At the r2SCAN+rVV10 level, ZrNb3Al2C2 [P3m1] shows a volume of 15.1 Å³/atom. According to sX-LDA, the (11-20) face of MgCuP [P63mc] (11.8 Å thin film) (remark: doubtful: the cells may differ in a second way, such as a distortion that only some of them made, so their differences needn't come from the stated change) has a theoretical band gap of 0.92 eV. According to optB88-vdW, the (010) face of LaFe2C2 [Fddd] (8.5 Å thin film) (remark: doubtful: it includes the strain energy of another functional's geometry) has a surface energy of 1.59 J/m2. At the r2SCAN+D3(BJ)-ATM level, the (110) surface of YRhPdZn [F-43m] (6.8 Å film) shows a surface energy of 1.40 J/m2. According to vdW-DF2, a neutral missing phosphorus atom (site 5 of 7) in In3Ga2Al2P7 [R3m] (periodic cell with 42 atoms) has a theoretical gap between filled and empty levels of 0.000 eV. According to LDA, Sc4C2Bi [R-3m] (remark: doubtful: it includes the strain energy of another functional's geometry) has a formation energy of -0.59 eV/atom. At the vdW-DF-cx level, the (100) surface of TiAg4 [I4/m] (9.6 Å film) (remark: doubtful: it includes the strain energy of another functional's geometry) shows a surface energy of 2.01 J/m2. At the PBEsol level, Co5Cu2Al7 [P4/mmm] shows a density of states within about 0.4 eV of the Fermi level of 0.421 states/eV per atom. At the r2SCAN level, the (11-20) face of KIrS2 [R3m] (12.9 Å thin film) shows a mean distance to the nearest neighbour of 2.519 Å, a distance between the film's outermost nuclei of 12.38 Å and a shortest distance between two atoms of 2.251 Å. According to PBEsol, the (100) face of HgZn2S3 [Imm2] (5.8 Å thin film) has a surface energy of 0.44 J/m2. According to HSE06, AuCrTe2 [R-3m] has a net magnetic moment of 0.75 μB/atom. At the r2SCAN+D4 level, the (11-20) face of In5P3As2 [R-3m] (5.8 Å thin film) shows a work function of 4.62 eV. At the HSE06 level, a neutral missing lanthanum atom (next to 2 As and 4 Se) in La2AsSe [Pmmn] (periodic cell with 32 atoms) shows a density of states within about 0.4 eV of the Fermi level of 0.258 states/eV per atom. At the LDA level, AsSeCl [P63mc] shows a bulk modulus of 34 GPa. According to PBEsol, Rb4Li4SeSTe2 [I4mm] has a volume of 27.9 Å³/atom. At the r2SCAN+rVV10 level, a titanium dopant on an indium site in InAl4BAs6 [P3m1] (site fraction 1/4) (remark: doubtful: it includes the strain energy of another functional's geometry) shows a substitution energy of -0.40 eV. According to HSE06, the (110) face of Ir4CuAl5 [P4/mmm] (4.2 Å thin film) (remark: doubtful: it includes the strain energy of another functional's geometry) has a surface energy of 2.17 J/m2. At the MACE-MPA-0 (machine-learned potential) level, Eu2GeAs2 [Cmc21] shows an elastic Debye temperature of 211.6 K. According to mBEEF, V6Cr5Al [Immm] has a density of states within about 0.4 eV of the Fermi level of 0.864 states/eV per atom. According to r2SCAN, an arsenic dopant on a selenium site (next to 3 Ta) in HfTaS2Se2 [Cm] (site fraction 1/12) has a density of states within about 0.4 eV of the Fermi level of 0.306 states/eV per atom. At the r2SCAN+SOC level, an aluminum dopant on a germanium site (next to 2 Ge and 6 Sc) in ScGe2 [Cmcm] (site fraction 1/36) (remark: doubtful: it includes the strain energy of another functional's geometry) shows a substitution energy of 0.47 eV. At the PBEsol level, V4ZnGeC2 [P-6m2] shows a bulk modulus of 186 GPa. At the r2SCAN+SOC level, the (100) face of Ca2Rh2Sb [C2/c] (14.4 Å thin film) shows a work function of 3.30 eV. According to HSE06, the (0001) surface of Pd3AuSn2Sb6 [R-3] (7.5 Å film) has a density of states within about 0.2 eV of the Fermi level of 0.392 states/eV per atom. At the r2SCAN level, the (001) face of Ru4Ir4Ni [I4/mmm] (3.8 Å thin film) shows a mean distance to the nearest neighbour of 2.505 Å, a distance between the film's outermost nuclei of 1.796 Å and a shortest distance between two atoms of 2.500 Å. According to WC, a neutral Mn vacancy in TaNbMoMn [F-43m] (32-atom cell) has a density of states within about 0.4 eV of the Fermi level of 0.762 states/eV per atom. According to r2SCAN+D4, a boron dopant on a carbon site in KC [I41/acd] (site fraction 1/16) has a substitution energy of 2.35 eV. According to LDA, Nb4Mn6SiGe [P-3m1] (remark: doubtful: it includes the strain energy of another functional's geometry) has an energy of mixing from Nb2Mn3Ge and Nb2Mn3Si in the P63/mmc structure of 0.579 meV/atom. At the HSE06 level, BaCu8P4 [P-1] shows a density of states within about 0.4 eV of the Fermi level of 0.233 states/eV per atom. According to r2SCAN, a germanium dopant on a gallium site (site 3 of 3) in HfNi6Ga6 [C2/m] (site fraction 1/12) has a lattice constant a of 9.431 Å, a lattice constant b of 8.509 Å, a lattice constant c of 4.925 Å, a mean distance from the doped site to its 6 nearest neighbours of 2.418 Å and a change in volume per atom of 0.056 %. At the PBEsol level, La3IrNi2Zn3 [P-62m] shows a volume of 19.5 Å³/atom. According to PBEsol, a sodium dopant on an indium site in B2 PdIn (site fraction 1/16) has a density of states within about 0.4 eV of the Fermi level of 0.357 states/eV per atom.